Computed values

| crystal | space group | functional | bulk elastic modulus [GPa] |
|---|---|---|---|
| C15 LaRh2 | Fd-3m | r2SCAN | 146 |
| Ti3CrCu3HoO12 | P2/c | r²SCAN+U | 229 |
| Al2TiV2O10 | P-1 | r²SCAN+U | 100 |
| AuS | C2/m | r²SCAN+rVV10 | 34 |